{"formula": "AgTaS2", "sg": "P63/mmc, hexagonal", "xc": "r2SCAN meta-GGA", "density [g/cm³]": 7.75, "cohesive energy [eV/atom]": 5.08, "states at Fermi level [per eV per atom]": 0.137}
{"formula": "CdBeF4", "sg": "I41/a", "case": "temperature: 300", "xc": "Boltzmann equation in PET-MAD, on a structure that the potential relaxed and DFT didn't", "mean lattice thermal conductivity at 300 K by the Boltzmann equation in a learned potential [W/(m K)]": 3.45, "lattice thermal conductivity in its best direction at 300 K by the Boltzmann equation in a learned potential [W/(m K)]": 4.05, "lattice thermal conductivity in its worst direction at 300 K by the Boltzmann equation in a learned potential [W/(m K)]": 2.23, "ratio of the best direction's lattice thermal conductivity to the worst's at 300 K by the Boltzmann equation in a learned potential": 1.82, "mean lattice thermal conductivity with one isotope of each element at 300 K by the Boltzmann equation in a learned potential [W/(m K)]": 3.46, "mean width of the phonons, as a share of their frequency, at 300 K by the Boltzmann equation in a learned potential [%]": 2.9}
{"formula": "Li6SrIn", "sg": "R-3m", "xc": "r2SCAN meta-GGA", "net moment [μB per atom]": 0.0}
{"formula": "Hg(SCN)Cl", "sg": "Pnma, orthorhombic", "xc": "r2SCAN meta-GGA", "electronic permittivity": 3.91}
{"formula": "Li2AgGa", "sg": "F-43m", "xc": "DFT (PBEsol)", "ratio of the highest to the lowest resistivity by direction": 1.00, "phonon-limited resistivity at 300 K along the best direction [μΩ cm]": 7.82, "resistivity at 300 K of a square wire 8 nm wide [μΩ cm]": 18.5, "Drude lifetime of the electrons at 300 K [fs]": 10.7, "plasma energy in PBEsol [eV]": 7.66, "phonon-limited resistivity at 77 K by Ziman's formula [μΩ cm]": 1.26}
{"formula": "YBiTe", "sg": "P4/nmm, tetragonal", "xc": "r2SCAN meta-GGA", "share of sunlight that a flat surface absorbs [%]": 48, "plasmonic quality −ε1/ε2 at 633 nm": 0.00, "reflectance at 633 nm [%]": 33, "transmittance of daylight through a film 10 nm thick [%]": 49}
{"formula": "CaCdIn4Sn2", "sg": "P4/mmm", "xc": "r²SCAN, for the best-conducting or the mean polarisation", "energy of the lowest plasmon for the best-conducting or the mean polarisation [eV]": 11.35}
{"formula": "KSnF3", "sg": "R3c", "xc": "r2SCAN meta-GGA", "density [g/cm³]": 3.62, "energy above competing phases [meV/atom]": 44, "cohesive energy [eV/atom]": 4.02}